According to r²SCAN with spin–orbit coupling, ZrMn2Si2 (I4/mmm) has an orbital contribution to the Zr magnetic moment with spins oriented along the c axis of -0.003 Bohr magnetons, an orbital contribution to the Mn magnetic moment with spins oriented along the c axis of 0.021 Bohr magnetons, an orbital moment μL of Zr for spins parallel to the a axis of -0.012 Bohr magnetons and an orbital moment μL of Mn for spins parallel to the a axis of 0.026 Bohr magnetons.
According to r²SCAN with spin–orbit coupling, NiCoSe2 (P-4m2) has an orbital contribution to the Ni magnetic moment with spins oriented along the c axis of 0.006 Bohr magnetons and an orbital moment μL of Ni for b-axis magnetisation of 0.003 Bohr magnetons.
According to r²SCAN with spin–orbit coupling, WFeNiIr (I-4m2) has an orbital moment μL of Ni for spins parallel to the a axis of 0.002 Bohr magnetons.
At the r²SCAN with spin–orbit coupling level, FeCo3 (P-1) shows a Fe orbital moment for magnetization along [0.11 1 0.37] of 0.052 Bohr magnetons and a Fe orbital moment for magnetization along [−0.49 0.11 1] of 0.053 Bohr magnetons.
At the r²SCAN with spin–orbit coupling level, HfCoRuSn (F-43m) shows an orbital moment μL of Ru for spins parallel to the a axis of 0.007 Bohr magnetons.
According to r²SCAN with spin–orbit coupling, SrCrCoP2 (I-4m2) has an orbital contribution to the Co magnetic moment with spins oriented along the c axis of 0.037 Bohr magnetons, an orbital contribution to the P magnetic moment with spins oriented along the c axis of 0.001 Bohr magnetons, an orbital moment μL of Co for spins parallel to the a axis of 0.035 Bohr magnetons and an orbital moment μL of P for spins parallel to the a axis of 0.002 Bohr magnetons.
At the r²SCAN with spin–orbit coupling level, Zr2MnPd (P4/mmm) shows an orbital contribution to the Zr magnetic moment with spins oriented along the c axis of -0.018 Bohr magnetons, an orbital contribution to the Mn magnetic moment with spins oriented along the c axis of -0.001 Bohr magnetons, an orbital moment μL of Zr for spins parallel to the a axis of -0.011 Bohr magnetons and an orbital moment μL of Mn for spins parallel to the a axis of 0.003 Bohr magnetons.
According to r²SCAN with spin–orbit coupling, Y3Cr2N6 (C2/m) has a Cr orbital moment for magnetization along [0.54 0 1] of -0.023 Bohr magnetons.
At the r²SCAN with spin–orbit coupling level, VFeAlC (P-3m1) shows an orbital contribution to the V magnetic moment with spins oriented along the c axis of -0.002 Bohr magnetons, an orbital contribution to the Fe magnetic moment with spins oriented along the c axis of 0.011 Bohr magnetons, an orbital moment μL of V for spins parallel to the a axis of 0.000 Bohr magnetons and an orbital moment μL of Fe for spins parallel to the a axis of 0.018 Bohr magnetons.
According to r²SCAN with spin–orbit coupling, Fe2NiCuN (P4/mmm) has an orbital contribution to the Fe magnetic moment with spins oriented along the c axis of 0.057 Bohr magnetons and a Fe orbital moment for magnetization along [110] of 0.046 Bohr magnetons.
According to r²SCAN with spin–orbit coupling, MgFePd4Ga2 (P4/mmm) has an orbital contribution to the Fe magnetic moment with spins oriented along the c axis of 0.052 Bohr magnetons and an orbital moment μL of Fe for spins parallel to the a axis of 0.048 Bohr magnetons.
According to r²SCAN with spin–orbit coupling, CsSrMnBr5 (C2/c) has a Mn orbital moment for magnetization along [1 0 0.22] of 0.014 Bohr magnetons and an orbital moment μL of Mn for b-axis magnetisation of 0.013 Bohr magnetons.